Calculated properties

a Ga dangling bond (backed by two As and one O) near the interface of Al2O3 on cation-terminated In0.5Ga0.5As(001), 0.5 Å into the In0.5Ga0.5As from interface 1, the upper cation-terminated (001) face of In0.5Ga0.5As against Al2O3, total charge 0, reaction: Ga-H + HF → Ga-F + H2 / RPBE (remark: one path at one site in one model; not checked against measurements) / E(initial) w.r.t. isolated passivated site (q = 0) + gas-phase HF 0.05 eV / saddle-point energy measured from the neutral passivated site and a gas-phase HF molecule at infinite separation 0.51 eV / relative energy of the final state (zero = neutral passivated site alone + HF gas) -0.48 eV / energy of the separated products relative to the separated reactants -0.79 eV
Ga dangling bond with two As and one O back-bond near the Al2O3/Ga-terminated GaAs(001) interface, 0.8 Å into the GaAs from interface 1, the upper cation-terminated (001) face of GaAs against Al2O3, total charge 0, reaction: among the atoms of Ga-H + HF, a step that breaks Ga-H, Al-O, Al-O, O-Al and F-H and forms Ga-O, O-Al, O-Al, Al-F, Al-F, Al-O, Al-O and H-H / HSE (remark: one path at one site in one model; the start was held apart, and is no minimum; not checked against measurements) / E(initial) w.r.t. isolated passivated site (q = 0) + gas-phase HF 0.94 eV
Ge dangling bond with two Ge and one O back bonds near the Ge(001)/Al2O3 interface, 0.3 Å into the Ge from interface 2, the lower (001) face of Ge against Al2O3, total charge 0, reaction: Ge-H + HF → Ge-F + H2 / r²SCAN (remark: one path at one site in one model; the reactants have a lower arrangement; not checked against measurements) / E(initial) w.r.t. isolated passivated site (q = 0) + gas-phase HF 0.11 eV